Calculations on Rh5In4Ga [P4/mmm] with DFT-r2SCAN yield a colour CIELAB (L*) of 74, a colour CIELAB (a*) of 1, a colour CIELAB (b*) of 2 and a colour CIELAB (C*) of 2.

With r2SCAN+rVV10, we obtain for Ba₄P₄Ti [P4₂/nmc] an energy above hull of 25 meV/atom, a cohesive energy of 4.41 eV/atom and a density of 4.19 g/cm³.